Relaxed structures from a DFT study of these cases:
- bis(ethylcyclopentadienyl)ruthenium adsorbed on a full inhibitor layer of pinacolborane (bound by HBpin + H* → BC6H12O2* + H2; 1.7 per nm²) on amorphous Si3N4 with 4.3 NH2 and 4.3 NH per nm²
- the reaction N-H* + Ru(EtCp)2 → N-Ru(EtCp)* + EtCpH (Ru(EtCp)2 = bis(ethylcyclopentadienyl)ruthenium) at a full inhibitor layer of pinacolborane (bound by HBpin + H* → BC6H12O2* + H2; 1.7 per nm²) on amorphous Si3N4 with 4.3 NH2 and 4.3 NH per nm²
- the reaction N-[C6H12BO2]* + Ru(EtCp)2 → N-Ru(EtCp)* + [C6H12BO2]EtCp (Ru(EtCp)2 = bis(ethylcyclopentadienyl)ruthenium) at a full inhibitor layer of pinacolborane (bound by HBpin + H* → BC6H12O2* + H2; 1.7 per nm²) on amorphous Si3N4 with 4.3 NH2 and 4.3 NH per nm²
- bis(ethylcyclopentadienyl)ruthenium adsorbed on a full inhibitor layer of pinacolborane (bound by HBpin + H* → BC6H12O2* + H2; 1.7 per nm²), less one molecule per cell, on amorphous Si3N4 with 4.3 NH2 and 4.3 NH per nm²
- the reaction N-H* + Ru(EtCp)2 → N-Ru(EtCp)* + EtCpH (Ru(EtCp)2 = bis(ethylcyclopentadienyl)ruthenium) at a full inhibitor layer of pinacolborane (bound by HBpin + H* → BC6H12O2* + H2; 1.7 per nm²), less one molecule per cell, on amorphous Si3N4 with 4.3 NH2 and 4.3 NH per nm²
- the reaction N-[C6H12BO2]* + Ru(EtCp)2 → N-Ru(EtCp)* + [C6H12BO2]EtCp (Ru(EtCp)2 = bis(ethylcyclopentadienyl)ruthenium) at a full inhibitor layer of pinacolborane (bound by HBpin + H* → BC6H12O2* + H2; 1.7 per nm²), less one molecule per cell, on amorphous Si3N4 with 4.3 NH2 and 4.3 NH per nm²

They can include metastable forms and reference structures, such as a clean host or a free molecule. Learned potentials proposed many of the starting structures, and made any amorphous part.

A slab (B2C26H68N46O4RuSi31), relaxed in r2SCAN+rVV10 with the first 39 atoms held:
178
Lattice="10.7284 0 0 0.5929 10.8538 0 0 0 30" pbc="T T F"
H 2.188 4.547 6
H 5.754 2.33 6.18
H 10.494 4.261 6.169
H 3.997 7.335 6.398
H 6.981 8.052 6.418
H 3.483 2.948 6.589
H 6.258 10.457 6.727
H 5.228 4.859 6.786
Si 1.007 4.577 6.898
H 1.956 8.568 7.009
H 10.335 1.802 7.178
N 3.734 6.919 7.282
Si 5.192 1.868 7.478
N 3.711 2.662 7.536
N 8.811 6.255 7.483
H 2.967 10.382 7.474
N 5.474 0.144 7.553
H 8.732 0.884 7.606
H 11.187 8.916 7.608
N 0.959 6.191 7.706
Si 7.428 7.49 7.714
N 8.138 0.096 7.828
Si 4.791 5.75 7.882
Si 2.231 7.385 7.867
N 10.335 8.554 8.019
N 1.193 3.546 8.275
Si 10.277 6.88 8.401
N 3.258 10.443 8.433
Si 10.619 2.415 8.501
N 6.178 6.616 8.522
Si 6.697 0.455 8.707
N 6.376 2.136 8.839
Si 2.889 3.427 8.774
Si 9.291 9.658 8.783
Si 8.696 4.95 8.914
N 7.897 8.588 8.904
N 9.094 3.269 8.985
N 3.942 4.813 9.137
N 2.371 7.853 9.543
Si 2.268 0.796 9.617
N 0.547 1.143 9.56
Si 3.486 9.26 9.63
Si 7.497 3.028 9.84
N 9.799 5.962 9.788
N 7.273 4.74 9.891
N 3.08 2.264 10.001
N 4.978 8.621 10
Si 6.636 8.917 10.04
Si 6.422 6.198 10.219
N 7.097 10.534 10.341
N 9.643 10.539 10.307
Si 3.911 5.094 10.82
N 3.438 10.561 10.806
Si 10.528 0.273 10.886
Si 1.963 7.062 11.093
N 7.021 7.594 11.109
N 5.008 6.276 11.249
N 2.284 5.338 11.259
N 7.787 2.46 11.463
Si 10.031 5.747 11.451
Si 8.421 10.357 11.5
Si 3.645 2.443 11.632
N 4.62 3.791 11.609
Si 4.706 7.939 11.618
N 0.98 9.678 11.571
N 11.108 7.059 11.748
N 10.524 4.121 11.841
N 3.032 7.983 12.14
N 4.735 1.267 12.253
N 10.473 1.349 12.27
Si 9.431 2.775 12.288
N 8.959 8.877 12.33
Si 4.377 10.699 12.27
Si 1.456 4.259 12.402
Si 10.625 8.593 12.367
H 5.084 4.048 12.47
N 8.708 6.027 12.501
Si 7.923 7.525 12.546
Si 6.446 1.774 12.551
N 2.207 2.687 12.584
N 5.253 9.27 12.6
Si 2.142 9.354 12.824
N 7.383 0.391 12.902
Si 1.261 1.385 13.224
H 8.64 5.377 13.276
N 2.93 10.816 13.309
H 5.81 9.129 13.438
H 7.858 10.667 13.723
N 0.841 8.779 13.839
N 6.201 2.825 13.879
N 9.02 3.215 13.919
N 1.519 4.918 13.996
H 6.873 3.529 14.147
H 1.614 5.921 14.1
N 7.113 7.726 14.067
H 5.283 2.919 14.284
H 9.849 3.542 14.408
H 6.474 7.002 14.372
H 8.598 2.48 14.476
H 2.157 4.441 14.621
H 7.792 7.906 14.802
N 0.781 1.674 14.865
H 10.656 1.192 15.122
B 0.573 8.241 15.107
H 5.108 0.951 15.453
O 10.003 8.046 15.568
O 2.965 2.388 15.747
H 10.53 5.446 15.672
B 1.754 1.733 15.894
H 8.811 5.755 15.935
O 1.52 7.823 16.019
H 4.4 10.764 16.042
C 4.524 0.681 16.334
H 5.473 3.202 16.422
C 9.8 5.811 16.398
H 7.258 1.767 16.817
C 3.799 1.923 16.844
C 10.08 7.259 16.783
H 5.204 0.271 17.08
O 1.606 1.158 17.141
H 9.916 2.131 17.127
H 1.535 5.476 17.142
C 4.764 3.021 17.232
H 9.802 5.149 17.268
C 0.833 7.508 17.252
H 8.029 7.562 17.338
H 4.239 3.953 17.442
C 7.862 1.386 17.626
C 9.023 7.768 17.745
H 0.536 9.609 17.698
C 9.267 1.57 17.78
C 2.738 1.584 17.94
C 1.511 6.297 17.858
H 9.11 8.843 17.901
H 5.347 2.731 18.109
H 2.019 3.621 18.07
H 2.538 6.55 18.127
C 0.975 8.722 18.157
H 2.035 8.921 18.311
H 3.934 10.394 18.334
H 7.508 5.123 18.55
C 7.403 0.6 18.73
C 2.294 2.804 18.737
H 9.099 7.258 18.708
H 0.994 5.966 18.762
H 6.39 0.271 18.905
C 3.141 0.463 18.876
C 9.672 0.895 18.971
H 0.504 8.56 19.129
H 10.684 0.836 19.337
H 1.417 2.547 19.334
H 4.034 0.748 19.438
H 3.081 3.152 19.409
Ru 8.249 2.456 19.496
C 7.73 4.577 19.454
H 2.34 0.273 19.595
C 8.522 0.287 19.568
H 9.949 4.818 19.672
C 9.02 4.419 20.048
H 5.723 3.83 20.092
C 6.786 3.883 20.27
H 9.08 9.216 20.455
C 9.09 10.264 20.781
C 8.866 3.623 21.225
H 11.212 10.227 21.242
H 5.756 1.121 21.291
H 8.148 10.42 21.314
C 7.482 3.284 21.37
C 10.266 10.485 21.724
H 4.801 2.494 21.848
H 9.657 3.327 21.897
H 9.731 0.678 22.029
C 5.586 1.792 22.135
C 6.874 2.518 22.504
H 10.171 9.867 22.618
H 7.611 1.8 22.877
H 5.211 1.205 22.975
H 6.676 3.208 23.333

A slab (B2C26H68N46O4RuSi31), relaxed in r2SCAN+rVV10 with the first 39 atoms held:
178
Lattice="10.7284 0 0 0.5929 10.8538 0 0 0 30" pbc="T T F"
H 2.188 4.547 6
H 5.754 2.33 6.18
H 10.494 4.261 6.169
H 3.997 7.335 6.398
H 6.981 8.052 6.418
H 3.483 2.948 6.589
H 6.258 10.457 6.727
H 5.228 4.859 6.786
Si 1.007 4.577 6.898
H 1.956 8.568 7.009
H 10.335 1.802 7.178
N 3.734 6.919 7.282
Si 5.192 1.868 7.478
N 3.711 2.662 7.536
N 8.811 6.255 7.483
H 2.967 10.382 7.474
N 5.474 0.144 7.553
H 8.732 0.884 7.606
H 11.187 8.916 7.608
N 0.959 6.191 7.706
Si 7.428 7.49 7.714
N 8.138 0.096 7.828
Si 4.791 5.75 7.882
Si 2.231 7.385 7.867
N 10.335 8.554 8.019
N 1.193 3.546 8.275
Si 10.277 6.88 8.401
N 3.258 10.443 8.433
Si 10.619 2.415 8.501
N 6.178 6.616 8.522
Si 6.697 0.455 8.707
N 6.376 2.136 8.839
Si 2.889 3.427 8.774
Si 9.291 9.658 8.783
Si 8.696 4.95 8.914
N 7.897 8.588 8.904
N 9.094 3.269 8.985
N 3.942 4.813 9.137
N 2.371 7.853 9.543
Si 2.267 0.796 9.617
N 0.545 1.143 9.563
Si 3.485 9.261 9.63
Si 7.497 3.028 9.84
N 9.797 5.964 9.786
N 7.273 4.74 9.892
N 3.082 2.263 10
N 4.978 8.622 10
Si 6.636 8.918 10.04
Si 6.422 6.199 10.219
N 7.099 10.533 10.341
N 9.646 10.536 10.308
Si 3.912 5.094 10.82
N 3.434 10.56 10.808
Si 10.529 0.271 10.892
Si 1.964 7.06 11.094
N 7.022 7.594 11.108
N 5.008 6.277 11.25
N 2.286 5.337 11.261
Si 10.029 5.746 11.447
N 7.788 2.458 11.462
Si 8.423 10.352 11.501
Si 3.646 2.444 11.631
N 4.625 3.791 11.605
Si 4.706 7.94 11.619
N 0.977 9.676 11.582
N 11.109 7.054 11.747
N 10.521 4.118 11.828
N 3.031 7.984 12.141
N 4.734 1.266 12.251
N 10.474 1.349 12.277
Si 9.431 2.776 12.288
N 8.96 8.873 12.334
Si 4.374 10.7 12.271
Si 1.448 4.258 12.398
Si 10.626 8.583 12.372
Si 6.447 1.769 12.547
H 5.088 4.048 12.466
N 8.708 6.025 12.499
Si 7.921 7.522 12.547
N 2.21 2.694 12.582
N 5.252 9.271 12.601
Si 2.142 9.354 12.831
N 7.385 0.388 12.9
Si 1.265 1.392 13.228
H 8.637 5.371 13.271
N 2.928 10.818 13.313
H 5.804 9.128 13.442
H 7.859 10.664 13.722
N 0.847 8.759 13.846
N 6.204 2.817 13.878
N 9.026 3.235 13.917
N 1.465 4.924 13.992
H 6.865 3.536 14.13
H 1.472 5.934 14.069
N 7.109 7.719 14.066
H 5.279 2.918 14.266
H 9.855 3.581 14.394
H 6.475 6.99 14.369
H 8.607 2.51 14.489
H 2.164 4.521 14.605
H 7.791 7.899 14.799
N 0.807 1.717 14.867
H 10.675 1.28 15.17
B 0.527 8.375 15.155
H 5.134 1.06 15.639
O 9.938 8.141 15.554
O 2.993 2.534 15.665
B 1.77 1.914 15.882
H 10.787 5.673 16.096
H 9.029 5.78 16.131
O 1.422 8.176 16.188
H 3.812 0.122 16.345
H 5.51 3.414 16.289
C 4.526 0.927 16.535
C 9.939 6.032 16.684
C 3.799 2.233 16.837
C 9.992 7.545 16.874
H 7.326 2.106 16.963
C 4.77 3.368 17.087
H 4.255 4.328 17.136
O 1.599 1.524 17.197
H 7.875 7.628 17.239
H 5.184 0.632 17.352
H 9.932 2.677 17.392
C 0.645 8.059 17.404
H 10.751 10.141 17.358
H 9.912 5.498 17.636
H 1.999 4.093 17.693
C 8.795 8.026 17.673
H 8.728 9.114 17.678
C 7.914 1.796 17.813
C 2.711 2.072 17.944
H 1.547 6.153 17.866
C 9.289 2.098 18.038
H 5.316 3.205 18.019
C 0.557 9.45 18.012
H 1.563 9.846 18.149
C 1.355 7.11 18.345
C 2.251 3.41 18.506
H 7.205 5.514 18.627
H 2.31 7.542 18.648
H 3.264 0.113 18.675
H 8.853 7.673 18.706
C 7.457 1.002 18.912
H 6.465 0.595 19.042
H 10.779 9.433 18.979
C 3.089 1.117 19.057
H 1.355 3.262 19.111
H 3.016 3.877 19.129
H 0.758 6.941 19.245
C 9.678 1.487 19.267
H 3.995 1.467 19.56
C 7.423 5.007 19.554
H 10.667 1.517 19.695
Ru 8.107 2.937 19.676
C 8.548 0.8 19.817
H 2.29 1.069 19.8
H 9.6 5.438 19.882
H 5.452 4.111 20.112
C 8.688 4.967 20.216
C 6.497 4.255 20.34
H 9.197 9.749 20.75
C 9.11 10.804 21.047
H 5.612 1.45 21.412
C 8.538 4.187 21.403
H 7.535 0.045 21.52
C 7.18 3.74 21.489
H 10.604 0.08 21.635
H 4.545 2.773 21.881
C 9.614 0.28 22.051
H 9.315 3.972 22.122
C 5.363 2.136 22.224
H 9.576 1.335 22.328
C 6.582 2.96 22.618
H 7.351 2.308 23.041
H 10.102 10.533 22.956
H 4.994 1.554 23.069
H 6.303 3.658 23.418

A slab (B2C26H68N46O4RuSi31), relaxed in r2SCAN+rVV10 with the first 39 atoms held:
178
Lattice="10.7284 0 0 0.5929 10.8538 0 0 0 30" pbc="T T F"
H 2.188 4.547 6
H 5.754 2.33 6.18
H 10.494 4.261 6.169
H 3.997 7.335 6.398
H 6.981 8.052 6.418
H 3.483 2.948 6.589
H 6.258 10.457 6.727
H 5.228 4.859 6.786
Si 1.007 4.577 6.898
H 1.956 8.568 7.009
H 10.335 1.802 7.178
N 3.734 6.919 7.282
Si 5.192 1.868 7.478
N 3.711 2.662 7.536
N 8.811 6.255 7.483
H 2.967 10.382 7.474
N 5.474 0.144 7.553
H 8.732 0.884 7.606
H 11.187 8.916 7.608
N 0.959 6.191 7.706
Si 7.428 7.49 7.714
N 8.138 0.096 7.828
Si 4.791 5.75 7.882
Si 2.231 7.385 7.867
N 10.335 8.554 8.019
N 1.193 3.546 8.275
Si 10.277 6.88 8.401
N 3.258 10.443 8.433
Si 10.619 2.415 8.501
N 6.178 6.616 8.522
Si 6.697 0.455 8.707
N 6.376 2.136 8.839
Si 2.889 3.427 8.774
Si 9.291 9.658 8.783
Si 8.696 4.95 8.914
N 7.897 8.588 8.904
N 9.094 3.269 8.985
N 3.942 4.813 9.137
N 2.371 7.853 9.543
Si 2.268 0.796 9.618
N 0.545 1.143 9.563
Si 3.486 9.261 9.63
Si 7.497 3.028 9.841
N 9.797 5.964 9.786
N 7.273 4.74 9.891
N 3.081 2.264 10.001
N 4.978 8.622 10
Si 6.637 8.918 10.04
Si 6.422 6.199 10.219
N 7.099 10.533 10.341
N 9.645 10.536 10.308
Si 3.913 5.094 10.82
N 3.435 10.56 10.808
Si 10.528 0.272 10.892
Si 1.965 7.06 11.094
N 7.022 7.594 11.109
N 5.009 6.277 11.249
N 2.286 5.337 11.26
Si 10.029 5.745 11.447
N 7.787 2.458 11.463
Si 8.423 10.353 11.501
Si 3.646 2.444 11.631
N 4.626 3.791 11.605
Si 4.706 7.94 11.619
N 0.977 9.676 11.581
N 11.109 7.054 11.745
N 10.521 4.118 11.827
N 3.032 7.984 12.14
N 4.734 1.267 12.252
N 10.474 1.349 12.277
Si 9.431 2.777 12.288
N 8.961 8.873 12.334
Si 4.375 10.7 12.272
Si 1.448 4.259 12.398
Si 10.627 8.583 12.371
Si 6.447 1.77 12.55
H 5.087 4.049 12.467
N 8.709 6.025 12.499
Si 7.922 7.522 12.547
N 2.209 2.694 12.583
N 5.253 9.271 12.601
Si 2.143 9.355 12.829
N 7.385 0.388 12.901
Si 1.265 1.392 13.228
H 8.638 5.372 13.272
N 2.929 10.819 13.312
H 5.804 9.129 13.442
H 7.859 10.665 13.723
N 0.847 8.762 13.843
N 6.205 2.816 13.882
N 9.026 3.235 13.917
N 1.465 4.926 13.991
H 6.868 3.533 14.134
H 1.471 5.936 14.067
N 7.111 7.718 14.067
H 5.28 2.919 14.27
H 9.857 3.583 14.392
H 6.473 6.99 14.367
H 8.611 2.509 14.491
H 2.161 4.522 14.606
H 7.792 7.891 14.802
N 0.801 1.713 14.866
H 10.674 1.265 15.166
B 0.545 8.373 15.155
O 9.965 8.119 15.568
H 5.12 1.132 15.694
O 2.962 2.578 15.678
B 1.751 1.934 15.888
H 10.857 5.667 16.113
H 9.098 5.744 16.176
O 1.456 8.192 16.177
H 5.45 3.516 16.304
H 3.804 0.191 16.41
C 4.507 1.008 16.589
C 10.012 6.016 16.711
C 3.76 2.309 16.862
C 10.043 7.53 16.891
H 7.249 2.183 16.963
C 4.71 3.464 17.103
H 4.178 4.415 17.141
O 1.577 1.549 17.204
H 9.874 2.728 17.295
H 7.93 7.587 17.27
H 5.162 0.737 17.415
C 0.694 8.069 17.402
H 10.758 10.138 17.358
H 1.888 4.131 17.643
H 10.01 5.49 17.668
C 8.847 7.999 17.699
H 8.766 9.085 17.702
C 7.869 1.847 17.781
H 1.657 6.192 17.852
C 2.662 2.145 17.958
C 9.256 2.134 17.952
H 5.258 3.32 18.037
C 0.592 9.461 18.004
H 1.593 9.878 18.116
C 1.433 7.138 18.339
C 2.151 3.481 18.479
H 2.373 7.599 18.647
H 3.249 0.217 18.746
H 7.191 5.548 18.743
H 8.917 7.647 18.731
C 7.456 1.029 18.879
H 6.467 0.629 19.046
H 10.835 9.439 18.981
C 3.052 1.228 19.099
C 9.693 1.492 19.149
H 1.251 3.32 19.075
H 2.892 3.992 19.099
H 0.841 6.941 19.237
H 10.701 1.501 19.528
H 3.949 1.608 19.595
C 7.452 5.011 19.642
C 8.583 0.8 19.731
Ru 8.15 2.94 19.66
H 2.252 1.185 19.841
H 9.638 5.449 19.889
C 8.746 4.958 20.245
H 5.514 4.076 20.251
C 6.566 4.224 20.439
H 9.212 9.727 20.617
C 9.195 10.776 20.943
H 5.687 1.427 21.429
C 8.654 4.134 21.408
H 0.594 10.809 21.371
H 7.662 0.047 21.489
C 7.304 3.673 21.538
C 9.783 0.18 21.869
H 4.679 2.729 22.061
H 9.463 3.9 22.084
H 9.81 1.228 22.175
C 5.508 2.06 22.3
C 6.765 2.842 22.66
H 10.316 10.413 22.763
H 7.548 2.156 22.996
H 5.19 1.426 23.129
H 6.551 3.497 23.514

A slab (B2C12H50N46O4Si31), relaxed in r2SCAN+rVV10 with the first 39 atoms held:
145
Lattice="10.7284 0 0 0.5929 10.8538 0 0 0 27.5" pbc="T T F"
H 2.188 4.547 6
H 5.754 2.33 6.18
H 10.494 4.261 6.169
H 3.997 7.335 6.398
H 6.981 8.052 6.417
H 3.483 2.948 6.589
H 6.258 10.457 6.727
H 5.228 4.859 6.786
Si 1.007 4.577 6.898
H 1.956 8.568 7.009
H 10.335 1.802 7.178
N 3.734 6.919 7.282
Si 5.192 1.868 7.478
N 3.711 2.662 7.536
N 8.811 6.255 7.483
H 2.967 10.382 7.474
N 5.474 0.144 7.553
H 8.732 0.884 7.605
H 11.187 8.916 7.608
N 0.959 6.191 7.706
Si 7.428 7.49 7.714
N 8.138 0.096 7.828
Si 4.791 5.75 7.882
Si 2.231 7.385 7.867
N 10.335 8.554 8.019
N 1.193 3.546 8.275
Si 10.277 6.88 8.401
N 3.258 10.443 8.433
Si 10.619 2.415 8.501
N 6.178 6.616 8.522
Si 6.697 0.455 8.707
N 6.376 2.136 8.839
Si 2.889 3.427 8.774
Si 9.291 9.658 8.783
Si 8.696 4.95 8.914
N 7.897 8.588 8.904
N 9.094 3.269 8.985
N 3.942 4.813 9.137
N 2.371 7.853 9.543
Si 2.267 0.796 9.617
N 0.546 1.144 9.562
Si 3.486 9.261 9.63
Si 7.496 3.028 9.841
N 9.799 5.962 9.788
N 7.273 4.74 9.892
N 3.08 2.263 10.001
N 4.978 8.621 10
Si 6.636 8.917 10.039
Si 6.422 6.199 10.219
N 7.097 10.533 10.34
N 9.644 10.539 10.308
Si 3.913 5.094 10.821
N 3.434 10.56 10.807
Si 10.528 0.274 10.889
Si 1.963 7.062 11.093
N 7.023 7.593 11.106
N 2.285 5.339 11.26
N 5.008 6.277 11.251
N 7.785 2.461 11.465
Si 10.032 5.747 11.451
Si 8.42 10.356 11.499
Si 3.647 2.442 11.63
N 4.623 3.791 11.608
Si 4.704 7.94 11.618
N 0.979 9.679 11.576
N 11.109 7.06 11.749
N 10.526 4.122 11.841
N 3.031 7.984 12.141
N 4.736 1.265 12.249
N 10.475 1.351 12.273
Si 9.431 2.777 12.288
N 8.958 8.876 12.331
Si 4.376 10.698 12.269
Si 1.458 4.259 12.401
Si 10.625 8.593 12.369
H 5.082 4.042 12.474
N 8.71 6.027 12.501
Si 7.922 7.524 12.543
Si 6.444 1.773 12.552
N 2.211 2.689 12.583
N 5.252 9.269 12.599
Si 2.142 9.354 12.828
N 7.384 0.39 12.899
Si 1.266 1.388 13.225
H 8.636 5.374 13.274
N 2.932 10.815 13.311
H 5.806 9.123 13.439
H 7.853 10.662 13.716
N 0.839 8.778 13.844
N 6.192 2.822 13.878
N 9.02 3.219 13.918
N 1.519 4.923 13.994
H 1.623 5.924 14.095
N 7.106 7.721 14.061
H 6.863 3.516 14.167
H 5.286 2.876 14.317
H 9.847 3.546 14.41
H 6.476 6.99 14.366
H 8.586 2.491 14.474
H 2.15 4.442 14.624
H 7.781 7.915 14.796
N 0.802 1.689 14.867
H 10.643 1.276 15.125
B 0.545 8.26 15.114
H 5.121 0.779 15.535
H 10.501 5.495 15.618
O 9.962 8.1 15.56
O 3.02 2.277 15.771
H 8.774 5.803 15.816
B 1.769 1.693 15.902
O 1.465 7.823 16.046
H 4.397 10.611 16.125
C 9.742 5.844 16.321
C 4.522 0.528 16.412
H 5.591 2.943 16.539
C 10.008 7.281 16.754
C 3.81 1.789 16.89
O 1.573 1.128 17.147
H 5.187 0.131 17.181
H 9.709 5.165 17.176
H 1.443 5.482 17.176
C 4.812 2.852 17.296
C 0.745 7.517 17.263
H 7.943 7.544 17.282
H 4.33 3.821 17.423
C 8.926 7.752 17.709
H 11.179 9.622 17.706
C 1.388 6.299 17.895
H 8.999 8.821 17.901
C 2.711 1.5 17.963
H 2.087 3.569 18.07
H 5.296 2.576 18.236
H 2.401 6.545 18.218
C 0.875 8.731 18.172
H 1.933 8.925 18.341
H 3.814 10.29 18.367
C 2.307 2.742 18.746
H 8.996 7.218 18.659
H 0.822 5.963 18.767
C 3.041 0.363 18.908
H 11.12 8.568 19.137
H 1.405 2.517 19.317
H 3.087 3.059 19.439
H 3.93 0.606 19.494
H 2.21 0.205 19.597

A slab (B2C12H50N46O4Si31), relaxed in r2SCAN+rVV10 with the first 39 atoms held:
145
Lattice="10.7284 0 0 0.5929 10.8538 0 0 0 27.5" pbc="T T F"
H 2.188 4.547 6
H 5.754 2.33 6.18
H 10.494 4.261 6.169
H 3.997 7.335 6.398
H 6.981 8.052 6.417
H 3.483 2.948 6.589
H 6.258 10.457 6.727
H 5.228 4.859 6.786
Si 1.007 4.577 6.898
H 1.956 8.568 7.009
H 10.335 1.802 7.178
N 3.734 6.919 7.282
Si 5.192 1.868 7.478
N 3.711 2.662 7.536
N 8.811 6.255 7.483
H 2.967 10.382 7.474
N 5.474 0.144 7.553
H 8.732 0.884 7.605
H 11.187 8.916 7.608
N 0.959 6.191 7.706
Si 7.428 7.49 7.714
N 8.138 0.096 7.828
Si 4.791 5.75 7.882
Si 2.231 7.385 7.867
N 10.335 8.554 8.019
N 1.193 3.546 8.275
Si 10.277 6.88 8.401
N 3.258 10.443 8.433
Si 10.619 2.415 8.501
N 6.178 6.616 8.522
Si 6.697 0.455 8.707
N 6.376 2.136 8.839
Si 2.889 3.427 8.774
Si 9.291 9.658 8.783
Si 8.696 4.95 8.914
N 7.897 8.588 8.904
N 9.094 3.269 8.985
N 3.942 4.813 9.137
N 2.371 7.853 9.543
Si 2.266 0.795 9.618
N 0.544 1.145 9.567
Si 3.485 9.261 9.63
Si 7.498 3.028 9.842
N 9.797 5.964 9.783
N 7.274 4.74 9.893
N 3.079 2.262 9.999
N 4.977 8.624 10.001
Si 6.636 8.917 10.04
Si 6.422 6.198 10.218
N 7.1 10.531 10.341
N 9.647 10.537 10.312
Si 3.919 5.09 10.822
N 3.43 10.558 10.809
Si 10.531 0.273 10.899
Si 1.968 7.057 11.094
N 7.025 7.592 11.105
N 5.009 6.278 11.249
N 2.293 5.333 11.264
Si 10.028 5.744 11.441
N 7.789 2.458 11.467
Si 8.424 10.35 11.502
Si 3.654 2.445 11.626
N 4.637 3.788 11.599
Si 4.703 7.94 11.618
N 0.974 9.675 11.586
N 11.111 7.05 11.739
N 10.518 4.113 11.812
N 3.03 7.985 12.143
N 4.739 1.263 12.244
N 10.486 1.35 12.29
Si 9.435 2.773 12.287
N 8.962 8.868 12.339
Si 4.377 10.699 12.271
Si 1.441 4.251 12.385
Si 10.627 8.574 12.369
H 5.097 4.019 12.473
N 8.715 6.025 12.5
Si 7.921 7.518 12.544
Si 6.448 1.77 12.551
N 2.224 2.701 12.588
N 5.255 9.269 12.597
Si 2.143 9.359 12.832
N 7.388 0.387 12.903
Si 1.282 1.396 13.244
H 8.618 5.357 13.257
N 2.933 10.819 13.315
H 5.793 9.125 13.447
H 7.84 10.652 13.713
N 0.851 8.752 13.846
N 6.179 2.843 13.854
N 9.037 3.242 13.917
N 1.394 4.915 13.983
H 1.221 5.914 14.038
N 7.093 7.7 14.059
H 6.887 3.463 14.215
H 6.441 6.972 14.326
H 5.339 2.754 14.405
H 9.864 3.611 14.382
H 8.635 2.515 14.497
H 2.211 4.687 14.535
H 7.772 7.83 14.805
N 0.837 1.748 14.876
H 10.639 1.469 15.16
B 0.498 8.474 15.169
O 9.939 8.052 15.523
O 3.029 2.461 15.785
B 1.679 2.174 15.923
H 4.099 4.805 16.035
H 9.502 5.631 16.35
O 1.324 8.578 16.274
H 0.507 5.911 16.451
H 5.594 2.967 16.622
H 2.473 4.913 16.727
C 3.483 4.535 16.896
C 10.279 6.14 16.924
C 10.002 7.637 16.911
C 3.483 3.018 17.045
H 10.162 10.339 17.003
H 4.954 1.439 17.231
O 1.233 2.351 17.223
H 7.9 7.272 17.171
C 4.89 2.522 17.326
C 0.47 8.489 17.439
H 8.36 8.964 17.409
C 8.67 7.933 17.575
H 2.928 0.411 17.811
H 3.894 5.028 17.778
C 10.78 9.911 17.795
H 10.281 5.736 17.939
H 0.942 10.53 17.892
C 2.404 2.501 18.057
H 5.201 2.808 18.333
H 1.702 6.912 18.251
C 2.737 1.123 18.617
C 1.259 7.855 18.567
H 8.73 7.753 18.651
H 10.22 9.948 18.732
H 1.707 4.413 18.795
H 2.065 8.527 18.869
H 1.883 0.766 19.195
C 2.08 3.465 19.182
H 3.607 1.152 19.275
H 0.622 7.673 19.436
H 1.309 3.031 19.821
H 2.963 3.658 19.795
